Simulation summary

| Crystal | Symmetry | System | Theory | Specific surface energy [J/m2] |
|---|---|---|---|---|
| orthorhombic YMoO3 | Pnma, orthorhombic | (001)-oriented surface | r²SCAN+U | 1.70 |
| NiPd6Sb | P4/nmm | (102) surface | r2SCAN | 1.55 |